* Bi2Ge2O7 (space group I-42d): DFT-r2SCAN calculated band-gap energy 2.5 eV
* Sn3Nb4O16 (space group C2), ion: Cu, by: interstitial, directions: 1: HSE06 (on a learned potential's structures, which DFT didn't relax again where its forces were small, with any size correction from that potential's own relaxations, and in HSE06's lattice) (remark: here with no correction for the supercell's size) HSE06 migration barrier of interstitial Cu along the lowest-energy path 2.57 eV
* ordered CoGe0.5Si0.5 (space group P21): DFT-r2SCAN atomic volume 11 Å³ per atom
* La8SiTe4S3 (space group R-3m): r²SCAN+rVV10 modulus of rigidity (G) 37 GPa, Young modulus 93 GPa
* MgZnF4 (space group Cmmm): DFT-r2SCAN D_calc 4.09 g/cm³, E_compound − E_competing phases 2 meV atom⁻¹, cohesive energy 4.33 eV atom⁻¹
* K2MgO2 (space group Ibam): DFT-r2SCAN total magnetic moment per atom 0.0 μ_B/atom
* KYZrO4 (space group P-421m): DFT-PBEsol modulus of rigidity (G) 45 GPa, Young modulus 115 GPa
* Na6SrBr8 (space group Fm-3m): DFT-HSE06 calculated minimum direct band gap 5.50 eV
* CaTe (space group P63/mmc): DFT-r2SCAN E_f -1.8 eV atom⁻¹ [lab value: CaTe (B1, Fm-3m): formation enthalpy = -263.6 kJ/mol (298.15 K)]
* BaCd18Zn17Se36 (space group Fmm2): HSEsol atomic volume 25 Å³ per atom
* Hf2Zr6N (01-13) surface (space group P-3m1): DFT-r2SCAN workfunction 3.8 eV
* Al32AsP31 (space group P-43m): DFT-r2SCAN E_f -0.7 eV atom⁻¹
* Ba8O(O2)7 (space group I4mm): DFT-r2SCAN modulus of rigidity (G) 39 GPa, Young modulus 99 GPa
* PbLu5Y6O18 (space group P1): DFT-HSE06 calculated E_gap with SO coupling 2.25 eV
* Be3TaN3 (space group P-6m2), neutral N vacancy, N-rich conditions: r²SCANh defect formation energy 4.5 eV
* LiHf2Ti4C3S6 (space group C2/m): DFT-r2SCAN D_calc 5.11 g/cm³, E_compound − E_competing phases 146 meV atom⁻¹, cohesive energy 5.95 eV atom⁻¹, DOS at E_F 0.20 per eV per atom
* Mn5AlB6 (space group Pmmm): DFT-r2SCAN bulk modulus 160 GPa
* Cs2NH2 (021) surface (space group C2): r²SCAN+rVV10 surface energy 0.1 J m⁻²
* Ba2MnPt2 (0001) surface (space group P-3m1): r²SCAN+rVV10 workfunction 2.7 eV
* Li2NiMn3O8 (100) surface (space group P4332), on: anion: DFT-r2SCAN H adsorption energy at an anion site -1.15 eV
* Mn3Fe2 (space group R-3m): DFT-r2SCAN modulus of rigidity (G) 55 GPa, Young modulus 139 GPa
* Mg2WMoN4 (space group Pmmn): DFT-HSE06 calculated minimum direct band gap 2.29 eV
* GdZr6ReO16 (space group I422): DFT-r2SCAN atomic volume 11 Å³ per atom
* diamond-cubic Ge (space group Fd-3m): r²SCAN+rVV10 D_calc 5.34 g/cm³, E_compound − E_competing phases -1 meV atom⁻¹, cohesive energy 4.06 eV atom⁻¹ [lab value: density = 5.32 g/cm³ (fcc, 293 K), cohesive energy = 3.85 eV per atom (diamond, 0 K)]